| Formula | System | Functional | Remark | Stretching force constant between Mg and O (the nearest O) [eV/Å²] | Stretching force constant between Mg and O (the 2nd to 3rd nearest O) [eV/Å²] | Stretching force constant between Mg and O (the 4th to 5th nearest O) [eV/Å²] | Stretching force constant between Mg and Zn (the 2 nearest Zn) [eV/Å²] | Stretching force constant between Mg and Zn (the 3rd nearest Zn) [eV/Å²] |
|---|---|---|---|---|---|---|---|---|
| B4 ZnO | interstitial magnesium (Mg_i), charge +2 | HSE | rough, as an atom is too loosely held to be harmonic | 7.7 | 1.7 | 0.1 | 4.7 | 4.6 |